DFT results

[LAK on r2SCAN geometries] ZnO (space group P63mc) doped with 1.2×10²¹ cm⁻³ Al (2.78% of the Zn sublattice), periodic array of neutral dopants, at the undoped r2SCAN lattice, no spin-orbit coupling (remark: not checked against measurements): height of the Fermi level above the conduction band bottom = 1.169 eV
[HSE06 on r2SCAN geometries] heavily antimony-doped 3C-SiC (F-43m) with 1.56% silicon-site substitution (7.6×10²⁰ cm⁻³), periodic array of neutral dopants, at the undoped r2SCAN lattice, no spin-orbit coupling (remark: not checked against measurements): height of the Fermi level above the conduction band bottom = 0.431 eV
[TASK on r2SCAN geometries] GaN (P63mc) with Ge on 2.08% of the Ga sites (9.2×10²⁰ cm⁻³), periodic array of neutral dopants, at the undoped r2SCAN lattice, no spin-orbit coupling (remark: not checked against measurements): height of the Fermi level above the conduction band bottom in the undoped crystal with the same free-electron density and a uniform neutralising background = 1.161 eV
[LAK on r2SCAN geometries] F-doped SnO2 (P42/mnm, 2.08% of O sites substituted, 1.1×10²¹ cm⁻³), periodic array of neutral dopants, at the undoped r2SCAN lattice, no spin-orbit coupling (remark: not checked against measurements): height of the Fermi level above the conduction band bottom = 1.230 eV
[DFT (r2SCAN)] Bi-substituted SiGe (F-43m, 0.926% Bi occupancy on the Si site, 2.2×10²⁰ cm⁻³), ordered alloy, periodic array of neutral dopants, at the undoped r2SCAN lattice, no spin-orbit coupling (remark: not checked against measurements): height of the Fermi level above the conduction band bottom in the undoped crystal with the same free-electron density and a uniform neutralising background = 0.105 eV
[DFT (r2SCAN)] heavily phosphorus-doped 3C-SiC (F-43m) with 0.926% carbon-site substitution (4.5×10²⁰ cm⁻³), periodic array of neutral dopants, at the undoped r2SCAN lattice, no spin-orbit coupling (remark: not checked against measurements): height of the Fermi level above the conduction band bottom = 0.293 eV
[TASK on r2SCAN geometries] ZnO (space group P63mc) doped with 2.6×10²¹ cm⁻³ Nb (6.25% of the Zn sublattice), periodic array of neutral dopants, at the undoped r2SCAN lattice, no spin-orbit coupling (remark: not checked against measurements; the Fermi level is uncertain): height of the Fermi level above the conduction band bottom = 1.645 eV
[LAK on r2SCAN geometries] Sb-substituted SiGe (F-43m, 3.7% Sb occupancy on the Ge site, 8.7×10²⁰ cm⁻³), ordered alloy, periodic array of neutral dopants, at the undoped r2SCAN lattice, no spin-orbit coupling (remark: not checked against measurements): Fermi energy measured from the bottom of the conduction band for rigid filling of the undoped host bands with as many electrons = 0.252 eV, N(E_F) of the undoped host with rigid bands filled to the same electron concentration = 5.5e+21 per eV per cm³
[DFT (r2SCAN)] Si3Ge:P (host space group P-4m2, [P] = 3.8×10²⁰ cm⁻³, 3.12% of Ge sites), ordered alloy, periodic array of neutral dopants, at the undoped r2SCAN lattice, no spin-orbit coupling (remark: not checked against measurements; the sampled k-points may miss some valleys): height of the Fermi level above the conduction band bottom in the undoped crystal with the same free-electron density and a uniform neutralising background = 0.298 eV
[HSE06 on r2SCAN geometries] 3C-SiC (F-43m) with N on 3.7% of the C sites (1.8×10²¹ cm⁻³), periodic array of neutral dopants, at the undoped r2SCAN lattice, no spin-orbit coupling (remark: not checked against measurements): height of the Fermi level above the conduction band bottom in the undoped crystal with the same free-electron density and a uniform neutralising background = 0.745 eV
[HSE06 on r2SCAN geometries] 3C-SiC (space group F-43m) doped with 3.0×10²¹ cm⁻³ P occupying 6.25% of the C sites, periodic array of neutral dopants, at the undoped r2SCAN lattice, no spin-orbit coupling (remark: not checked against measurements; the Fermi level is uncertain): height of the Fermi level above the conduction band bottom = 0.926 eV
[TASK on r2SCAN geometries] Se-substituted InP (F-43m, 3.7% Se occupancy on the P site, 7.3×10²⁰ cm⁻³), periodic array of neutral dopants, at the undoped r2SCAN+rVV10 lattice, no spin-orbit coupling (remark: not checked against measurements; the sampled k-points may miss some valleys): height of the Fermi level above the conduction band bottom in the undoped crystal with the same free-electron density and a uniform neutralising background = 0.760 eV
[TASK on r2SCAN geometries] Ge (Fd-3m) doped with 1.56 at.% substitutional Bi (6.8×10²⁰ cm⁻³), periodic array of neutral dopants, at the undoped r2SCAN lattice, no spin-orbit coupling, conduction band edge taken at L (remark: not checked against measurements): Fermi energy measured from the bottom of the conduction band for rigid filling of the undoped host bands with as many electrons = 0.418 eV, N(E_F) of the undoped host with rigid bands filled to the same electron concentration = 3e+21 per eV per cm³
[TASK on r2SCAN geometries] 3C-SiC (F-43m) with As on 6.25% of the C sites (3.0×10²¹ cm⁻³), periodic array of neutral dopants, at the undoped r2SCAN lattice, no spin-orbit coupling (remark: not checked against measurements; the Fermi level is uncertain): height of the Fermi level above the conduction band bottom = 0.846 eV
[TASK on r2SCAN geometries] Sn-substituted GaAs (F-43m, 3.12% Sn occupancy on the Ga site, 6.9×10²⁰ cm⁻³), periodic array of neutral dopants, at the undoped r2SCAN lattice, no spin-orbit coupling (remark: not checked against measurements): Fermi energy measured from the bottom of the conduction band for rigid filling of the undoped host bands with as many electrons = 0.656 eV, N(E_F) of the undoped host with rigid bands filled to the same electron concentration = 3.4e+21 per eV per cm³
[DFT (r2SCAN)] Nb-doped SnO2 (P42/mnm, 6.25% of Sn sites substituted, 1.7×10²¹ cm⁻³), periodic array of neutral dopants, at the undoped r2SCAN lattice, no spin-orbit coupling (remark: not checked against measurements; dopant states pin the Fermi level, so the carrier count is an estimate): height of the Fermi level above the conduction band bottom = 0.603 eV
[TASK on r2SCAN geometries] GaAs (F-43m) with Sn on 6.25% of the Ga sites (1.4×10²¹ cm⁻³), periodic array of neutral dopants, at the undoped r2SCAN lattice, no spin-orbit coupling (remark: not checked against measurements; the sampled k-points may miss some valleys): height of the Fermi level above the conduction band bottom in the undoped crystal with the same free-electron density and a uniform neutralising background = 0.802 eV
[LAK on r2SCAN+rVV10 geometries] 2H-MoS2 (P63/mmc) with Re on 12.5% of the Mo sites (2.3×10²¹ cm⁻³), bulk layered crystal, periodic array of neutral dopants, at the undoped r2SCAN+rVV10 lattice, no spin-orbit coupling (remark: not checked against measurements; the sampled k-points may miss some valleys): height of the Fermi level above the conduction band bottom in the undoped crystal with the same free-electron density and a uniform neutralising background = 0.183 eV
[HSE06 on r2SCAN geometries] Sb-substituted SiGe (F-43m, 3.12% Sb occupancy on the Si site, 7.3×10²⁰ cm⁻³), ordered alloy, periodic array of neutral dopants, at the undoped r2SCAN lattice, no spin-orbit coupling (remark: not checked against measurements): height of the Fermi level above the conduction band bottom = 0.236 eV
[DFT (r2SCAN)] 3C-SiC (space group F-43m) doped with 3.0×10²¹ cm⁻³ As occupying 6.25% of the Si sites, periodic array of neutral dopants, at the undoped r2SCAN lattice, no spin-orbit coupling (remark: not checked against measurements): height of the Fermi level above the conduction band bottom = 0.925 eV
[LAK on r2SCAN geometries] Si (Fd-3m) doped with 0.463 at.% substitutional Sb (2.3×10²⁰ cm⁻³), periodic array of neutral dopants, at the undoped r2SCAN lattice, no spin-orbit coupling (remark: not checked against measurements): Fermi energy measured from the bottom of the conduction band for rigid filling of the undoped host bands with as many electrons = 0.115 eV, N(E_F) of the undoped host with rigid bands filled to the same electron concentration = 3.2e+21 per eV per cm³
[DFT (r2SCAN)] InGaZnO4 (R3m) with [Ta_Ga] = 7.7×10²⁰ cm⁻³ (6.25% of all Ga sites), crystal with Ga and Zn in separate layers, periodic array of neutral dopants, at the undoped r2SCAN lattice, no spin-orbit coupling (remark: not checked against measurements): height of the Fermi level above the conduction band bottom in the undoped crystal with the same free-electron density and a uniform neutralising background = 1.423 eV
[LAK on r2SCAN geometries] Si3Ge in the P-4m2 structure with 4.17% Te occupancy of the Si sublattice (1.5×10²¹ cm⁻³), ordered alloy, periodic array of neutral dopants, site beside 2 Si and 2 Ge, at the undoped r2SCAN lattice, site symmetry mm2, no spin-orbit coupling (remark: not checked against measurements; another form is close in energy, and other methods may prefer it): Fermi energy measured from the bottom of the conduction band for rigid filling of the undoped host bands with as many electrons = 0.673 eV, N(E_F) of the undoped host with rigid bands filled to the same electron concentration = 9.9e+21 per eV per cm³
[DFT (r2SCAN)] c-Si (Fd-3m) containing 1.5×10²¹ Sb atoms per cm³ on lattice sites (3.12 at.%), periodic array of neutral dopants, at the undoped r2SCAN lattice, no spin-orbit coupling (remark: not checked against measurements): height of the Fermi level above the conduction band bottom = 0.359 eV
[HSE06 on r2SCAN geometries] 3C-SiC (F-43m) with As on 1.56% of the Si sites (7.6×10²⁰ cm⁻³), periodic array of neutral dopants, at the undoped r2SCAN lattice, no spin-orbit coupling (remark: not checked against measurements): Fermi energy measured from the bottom of the conduction band for rigid filling of the undoped host bands with as many electrons = 0.431 eV, N(E_F) of the undoped host with rigid bands filled to the same electron concentration = 2.8e+21 per eV per cm³
[LAK on r2SCAN geometries] InGaZnO4 (R3m) with [Hf_In] = 7.7×10²⁰ cm⁻³ (6.25% of all In sites), crystal with Ga and Zn in separate layers, periodic array of neutral dopants, at the undoped r2SCAN lattice, site symmetry 3m, no spin-orbit coupling (remark: not checked against measurements; another form is close in energy, and other methods may prefer it): Fermi energy measured from the bottom of the conduction band for rigid filling of the undoped host bands with as many electrons = 0.971 eV, N(E_F) of the undoped host with rigid bands filled to the same electron concentration = 1.5e+21 per eV per cm³
[DFT (r2SCAN)] 4H-SiC (P63mc) with Bi on 2.08% of the C sites (1.0×10²¹ cm⁻³), periodic array of neutral dopants, site beside 4 Si (hexagonal), at the undoped r2SCAN lattice, site symmetry 3m, no spin-orbit coupling (remark: not checked against measurements; another form is close in energy, and other methods may prefer it): Fermi energy measured from the bottom of the conduction band for rigid filling of the undoped host bands with as many electrons = 0.331 eV, N(E_F) of the undoped host with rigid bands filled to the same electron concentration = 6.6e+21 per eV per cm³
[DFT (r2SCAN)] Si (Fd-3m) doped with 0.781 at.% substitutional Bi (3.9×10²⁰ cm⁻³), periodic array of neutral dopants, at the undoped r2SCAN lattice, no spin-orbit coupling (remark: not checked against measurements): height of the Fermi level above the conduction band bottom in the undoped crystal with the same free-electron density and a uniform neutralising background = 0.163 eV
[TASK on r2SCAN geometries] 4H-SiC (P63mc) with N on 0.781% of the C sites (3.8×10²⁰ cm⁻³), periodic array of neutral dopants, site beside 4 Si (hexagonal), at the undoped r2SCAN lattice, site symmetry 3m, no spin-orbit coupling (remark: not checked against measurements; another form is close in energy, and other methods may prefer it): height of the Fermi level above the conduction band bottom = 0.230 eV
[DFT (r2SCAN)] Si3Ge in the P-4m2 structure with 4.17% Sb occupancy of the Si sublattice (1.5×10²¹ cm⁻³), ordered alloy, periodic array of neutral dopants, site beside 2 Si and 2 Ge, at the undoped r2SCAN lattice, site symmetry mm2, no spin-orbit coupling (remark: not checked against measurements; another form is close in energy, and other methods may prefer it; the sampled k-points may miss some valleys): height of the Fermi level above the conduction band bottom in the undoped crystal with the same free-electron density and a uniform neutralising background = 0.534 eV
[DFT (r2SCAN)] Si (Fd-3m) doped with 0.463 at.% substitutional As (2.3×10²⁰ cm⁻³), periodic array of neutral dopants, at the undoped r2SCAN lattice, no spin-orbit coupling (remark: not checked against measurements): height of the Fermi level above the conduction band bottom in the undoped crystal with the same free-electron density and a uniform neutralising background = 0.120 eV
[DFT (r2SCAN)] Ti-substituted In2O3 (Ia-3, 3.12% of In atoms replaced, dopant density 9.5×10²⁰ cm⁻³), periodic array of neutral dopants, site beside 6 O, at the undoped r2SCAN lattice, site symmetry 2, no spin-orbit coupling (remark: not checked against measurements; another form is close in energy, and other methods may prefer it): Fermi energy measured from the bottom of the conduction band for rigid filling of the undoped host bands with as many electrons = 1.207 eV, N(E_F) of the undoped host with rigid bands filled to the same electron concentration = 1.6e+21 per eV per cm³